DFT results

Crystal, Symmetry, System, Functional, Remark, Substitutional energy [eV]
CuAl2-type iron digermanide, -, "point defect Sb_Ge, 1/16 substitution", r2SCAN+rVV10, -, 0.48
HfTa₂Nb₂C₅, R3̄m, "point defect Zr_Ta, 1/8 substitution", DFT (PBEsol), -, -0.67
TaFe₂Sn, Fm3̄m, "point defect Ga_Sn, 1/8 substitution", r2SCAN+rVV10, not the ground state, -0.33
Sc4AgZn, P4/mmm, "Al substituting for Zn, 1 in 4", MACE-MPA-0 (machine-learned potential), -, -0.16
RbSn₂Cl₅, Fmmm, "point defect Au_Sn, 1/8 substitution", PET-OMat-S+D3(BJ) (machine-learned potential), -, 2.34
LiMgH₃, R3̄, "point defect Zn_Li, 1/8 substitution", DFT (PBEsol), -, 2.76
SrMg₂PtSi, I4mm, "point defect Au_Pt, 1/5 substitution", DFT-LDA, doubtful: it includes the strain energy of another functional's geometry, 0.41
LaAg₄Zn, F4̄3m, "point defect Ni_Ag, 1/16 substitution", DFT (PBEsol), -, 0.21
Sc₂Si₃, Fdd2, "point defect Ta_Sc, 1/12 substitution", SevenNet-l3i5 (machine-learned potential), -, 0.62
RuPdP, F4̄3m, "point defect Pt_Pd, 1/8 substitution", DFT (PBEsol), -, 0.03
2H Cu₃Al martensite, -, "point defect Ni_Cu (site 2 of 2), 1/24 substitution", DFT (r2SCAN), -, -0.33
CaGe2O5, Pbam, "V substituting for Ge (6-fold site), 1 in 8", DFT (PBEsol), -, -1.93